| Crystal | Space group | Case | experiment | Method | Remark | Theoretical band gap [eV] |
|---|---|---|---|---|---|---|
| Ti4RuAg | P4/mmm | (110) surface, 8.5 Å film | - | HSEsol | - | 0.0 |
| BaCa3Se4 | P4/mmm, #123 | (110) slab, 15.3 Å film | - | HSEsol | - | 2.9 |
| Fe3Al2Si | P63/mmc, #194 | (10-10) slab, 4.1 Å film | - | HISS | - | 0.0 |
| Mg3Y3PtAgAl | P-6, #174 | - | - | HSE | - | 0.0 |
| CaMn2Bi2 | P21/m | (010) surface, 8.1 Å film | - | GGA-PBEsol | not the ground state | 0.0 |
| Nb7Ru | I4/mmm, #139 | (100) slab, 11.4 Å film | - | HSE12s | - | 0.0 |
| 2H-SnS2 | P-3m1, #164 | 2D sheet, 3 layers | SnS2 (P-3m1): band gap = 2.27 eV (monolayer) | HSE06@PBE | - | 2.4 |
| CaPdZn2Ge | Imm2, #44 | - | - | GGA-PBEsol | - | 0.0 |
| InAl3P3Sb | R3m, #160 | (11-20) slab, 6.1 Å film | - | optPBE-vdW | - | 0.3 |
| SrMg2PtGe | I4mm, #107 | (100) slab, 6.6 Å film | - | HSE | - | 0.0 |
| Pt2SSe2Te | P21, #4 | - | - | rev-vdW-DF2 | - | 1.0 |
| Ti2VSi3 | Amm2, #38 | (010) slab, 3.7 Å film | - | HSE | - | 0.0 |
| Ag4Cu | C2/c | (001) surface, 6.9 Å film | - | HSE | - | 0.0 |
| SrBi2O4 | R-3m, #166 | - | - | HSE06+D3 | - | 3.3 |
| Sr2AsI | R-3m, #166 | (11-20) slab, 13.7 Å film | - | HSE | - | 1.7 |
| PdSnSe3 | P21/m, #11 | 2D sheet, 2 layers | - | HSE06+D3(BJ) | - | 0.0 |